Calculated properties

Formula & Space group & System & experiment & Method & Remark & Result \\
\hline
Nb3O & R-3c & (10-11) surface & - & r²SCAN & - & γ_surf 2.1 J m⁻² \\
YNi2 & Cmcm, No. 63 & (010) facet, non-spin-polarized & - & r²SCAN & - & workfunction 2.4 eV \\
Na3Sr5Nb4V4O24 & P1 & - & - & r²SCAN & the magnetic order is undecided & net magnetization 0.1 μB/atom \\
CeScCdH7 & C2/m, No. 12 & - & - & r2SCAN+rVV10 & the magnetic order is undecided & net magnetization 0.1 μB/atom \\
TiNb4Te8 & P6_3/mmc, No. 194 & - & - & r²SCAN & the magnetic order is undecided & net magnetization 0.0 μB/atom \\
Hf2MnIr & Fm-3m, No. 225 & (211) facet, non-spin-polarized & - & r²SCAN & - & γ_surf 2.8 J m⁻² \\
Ba2SiTe4 & P2_1/m, No. 11 & - & density 5.22 g/cm³ (monoclinic) & r²SCAN & - & ρ_calc 5.05 g/cm^3; ΔE vs. competing phases -4 meV atom⁻¹; cohesive energy of the solid 3.83 eV atom⁻¹ \\
CrIr2Ag & P4/mmm, No. 123 & - & - & r²SCAN & - & net magnetization 0.2 μB/atom \\
AgAl3O5 & P-1, No. 2 & - & - & r²SCAN & - & mean atomic volume 10 Å3/atom \\
Re4Mn & R-3m, No. 166 & - & - & r²SCAN & - & largest local moment 3.50 μB; magnetization 0.00 T; spin polarization ratio at the Fermi energy (absolute value) 0.00 %; energy of the lowest non-ferromagnetic order relative to the ferromagnetic state -84 meV per magnetic atom \\
HfZr2N4 & Pnma & - & - & r²SCAN & - & calculated band gap 1.2 eV \\
LaO2 & C2/m, No. 12 & - & - & the learned potential PET-MAD, at its own relaxed structure and not DFT's & - & V0 (MLIP-relaxed structure) 16.89 Å3/atom; formation energy ΔEf with structures relaxed and evaluated by a machine-learned interatomic potential -2.697 eV atom⁻¹; energy relative to competing phases from a machine-learning potential at its own optimized geometries 467 meV atom⁻¹ \\
K8MnGa4Al3O16(OH)4 & P1, No. 1 & - & - & HSE06 & - & calculated smallest direct band-gap energy Eg,dir 1.68 eV; calculated E_gap with SO coupling 1.61 eV \\
GeTa2O7 & Pnna, No. 52 & - & - & r2SCAN+rVV10 & - & calculated band gap 3.0 eV \\
Mo3Te5 & Pm & - & - & r2SCAN+rVV10 & - & largest local moment 0.79 μB; magnetization 0.00 T; energy of the lowest non-ferromagnetic order relative to the ferromagnetic state -30 meV per magnetic atom \\
monoclinic GeO2 & P21/c & - & GeO2 (phase not stated): density 4.228 g/cm³ (298 K); GeO2 (rutile, P42/mnm): band gap 4.68 eV & HSE06 & - & calculated smallest direct band-gap energy Eg,dir 4.15 eV; ρ_calc 6.33 g/cm^3; ΔE vs. competing phases 31 meV atom⁻¹ \\
MnFeIn2O6 & P-6m2, No. 187 & - & - & r2SCAN+U & - & largest local moment 3.86 μB; magnetization 0.00 T; energy of the lowest non-ferromagnetic order relative to the ferromagnetic state -93 meV per magnetic atom \\
Sc4B3Bi & Cmme & - & - & r²SCAN & - & net magnetization 0.0 μB/atom \\
OsSbO4 & P2_1/m, No. 11 & - & - & r2SCAN linear response, Monte Carlo & - & linear-response Néel temperature TN 684 K \\
CuCoIn2Se5 & Cmcm, No. 63 & - & - & r2SCAN+rVV10 & - & net magnetization 0.0 μB/atom \\
FeAl & P4/mmm & (210) surface & - & r²SCAN & - & γ_surf 2.1 J m⁻² \\
NbFeNiAs & P2_1/m, No. 11 & - & - & r2SCAN+rVV10 & - & ΔHf -0.4 eV atom⁻¹ \\
Sn2Nb2O5 & Pma2, No. 28 & - & - & r2SCAN+rVV10 & - & ρ_calc 6.62 g/cm^3; ΔE vs. competing phases 214 meV atom⁻¹; cohesive energy of the solid 5.92 eV atom⁻¹; DOS at EF 0.05 per eV per atom \\
Cs2SrCdI6 & P2_1/c, No. 14 & - & - & r2SCAN+rVV10 & - & mean atomic volume 43 Å3/atom \\